Calculated properties

crystal; space group; theory; remark; excess enthalpy over a mechanical mixture of I4/mmm Sc₃Au₄ and I4/mmm Hf₃Au₄ [meV/atom]
Hf₃Sc₃Au₈; #38; r2SCAN+SOC; doubtful: it includes the strain energy of another functional's geometry; 21.01